Computed values

| crystal | space group | system | functional | remark | result |
|---|---|---|---|---|---|
| stannite SnCdAg2Se4 | - | - | HSE06 | - | unit cell dimension a 6.019 Å; lattice constant c 12.49 Å |
| Hf4NiSn | P4/mcc | (101) surface, 8.4 Å film | PBEsol | - | work function Φ 3.79 eV |
| ordered RbMg0.5Cd0.5F3 (110) | Fm-3m | 6.0 Å thin film | HSE12s | - | electron affinity (EA) 2.93 eV |
| PbBa2 (001) | Pnma | 15.9 Å thin film | r2SCAN+rVV10 | - | work function Φ 2.82 eV |
| Co3Fe2Mn2 (100) | Imm2 | 3.6 Å thin film | PBEsol | doubtful | work function Φ 4.31 eV |
| RbCl2F | P4/mmm | - | DD-RSH-CAM | - | computed maximum gap around the Fermi energy 6.651 eV; computed HOMO-LUMO gap 6.651 eV |
| AuV4C2S (11-20) | P-6m2 | 6.0 Å thin film | r2SCAN+D3(BJ)-ATM | - | near-Fermi-level density of states (DOS, window half-width ≈ 0.2 eV) 0.770 states/eV per atom |
| Sb2CrS6 | C2/m | - | rVV10 | - | near-Fermi-level density of states (DOS, window half-width ≈ 0.2 eV) 0.364 states/eV per atom; spin polarisation near the Fermi level -32.63 %; arithmetic mean of the Voigt and Reuss shear moduli 20.71 GPa; isotropic Young's modulus in the Voigt–Reuss–Hill (VRH) scheme 52.50 GPa; largest single-site spin moment (m_max) 2.470 Bohr magnetons; Hill-averaged Poisson ratio 0.268 |
| Y6SiS5 | C2/m | - | LDA | - | near-Fermi-level density of states (DOS, window half-width ≈ 0.4 eV) 0.389 states/eV per atom |
| Al3W2Ge | Amm2 | - | PET-OMAD-S (machine-learned potential) | doubtful: the cell and its end members may not have kept one structure | formation energy referenced to the I4/mmm phases of WGe2 and WAl2 -10.06 meV/atom |
| Au2Pd3Pt (110) | P4/mmm | 11.9 Å thin film | HSE06 | - | computed band gap 0.00 eV |
| Sn6Ru4Gd (100) | I-42m | 10.2 Å thin film | HISS | - | work function Φ 4.31 eV |
| Ru2La3 | R-3c | - | r2SCAN | - | unit cell dimension a 7.276 Å; lattice constant c 18.75 Å |
| OsRbCsO4 | I-4 | - | LDA | doubtful: it includes the strain energy of another functional's geometry | ΔEf -1.55 eV/atom |
| InSe2 | C2/m | ultrathin sheet, layer number N = 1 | rVV10 | - | ionization energy 5.66 eV |
| ZnSiN2 | R3m | neutral Si-on-Zn antisite, 28-atom cell, from the pure elements | PBEsol+D3(BJ) | doubtful: it includes the strain energy of another functional's geometry | E_f -1.09 eV |
| SnHgAg2S2Se2 | Fmm2 | point defect Bi_Sn, 1 out of 4 | HSE06 | - | computed maximum gap around the Fermi energy 0.400 eV; computed HOMO-LUMO gap 0.000 eV |
| PbGeP2O8 | C2/c | point defect P_Ge^{0}, 48-site supercell | DD-r2SCANH | - | computed maximum gap around the Fermi energy 3.835 eV; computed HOMO-LUMO gap 2.984 eV; total magnetic moment per cell 1 Bohr magnetons; largest single-site spin moment (m_max) 0.317 Bohr magnetons |
| Hg3STe2 (100) | Cmc2_1 | 6.7 Å thin film | HSE03 | - | ionization energy 5.77 eV |
| AlBaGeF | P4/nmm | point defect Cu_i^{0}, 32-atom supercell, elemental reference states | PBEsol+D3(BJ) | doubtful: it includes the strain energy of another functional's geometry | E_f 1.33 eV |
| IrCa6Sr2 | Fm-3m | point defect Pd_Ir, 1 out of 4 | optB88-vdW | doubtful: it includes the strain energy of another functional's geometry | energy of substitution -0.35 eV |
| ordered SnS0.5Se1.5 | Cm | - | HSE06+D3 | - | computed band gap 1.54 eV |
| Ga2Co3Ge | Cmmm | point defect Al_Ge, 1 out of 4 | HSE06 | - | near-Fermi-level density of states (DOS, window half-width ≈ 0.4 eV) 0.297 states/eV per atom; spin polarisation near the Fermi level -15.44 %; total magnetic moment per cell 9.59 Bohr magnetons; largest single-site spin moment (m_max) 1.032 Bohr magnetons |
| Cu4ZrMg3 | R-3m | - | EAM (force field) | - | lowest zone-center optical phonon frequency (negative if imaginary) 91.74 cm-1 |